Simulation summary

## Ti-decorated Σ5 (310)[001] symmetric tilt grain boundary in bcc W, substitutional at W site, 3.15 solute atoms/nm²
LAK + Landauer transport results
remark: the same calculation in r2SCAN missed its lab check on pure metals' clean boundaries; the solute hardly binds there; the solute's site lies off the boundary plane; may not be converged
impurity-induced excess boundary resistance (resistance × area): 0.2 fΩ m²
specific resistance: 1.48 fΩ m²
R̄: 53.2 %
Landauer G/A: 0.3588 ×10¹⁵ S/m²